Calculated properties

| Crystal | Symmetry | Theory | Remark | Result | measured |
|---|---|---|---|---|---|
| greenockite (cadmium sulfide) | - | rSCAN | - | hole mass (harmonic mean over directions) 0.389 m_e | hole mass 0.8 m_e (wurtzite) |
| Ga2Ni2Y | Fddd | DFT (PBEsol) | without LO-TO splitting | top optical phonon 305 cm-1 | - |